DFT results

PET-OMat-S+D3(BJ) (machine-learned potential) run on MoW3S4Se4, sheet (remark: doubtful: the cell and its end members may not have kept one structure) finished: energy of mixing from WSSe and MoSSe as such sheets = -0.027 meV/atom